Computed values

When Si7C (space group Amm2) (-3% equibiaxial strain in (010)) is calculated with DFT-r2SCAN (remark: doubtful), the λ_ep is 0.142 and the electron mean free path at 300 K is 19.36 nm.
When Sc2S (space group P4/nmm) (+0.75% biaxial strain in the (100) plane) is calculated with r²SCAN-L, the D(E) averaged from about 0.2 eV below to about 0.2 eV above E_F is 0.775 states/eV per atom, the E_strain is 0.743 meV atom⁻¹ and the average in-plane normal stress (+ tensile, − compressive) is 0.880 GPa.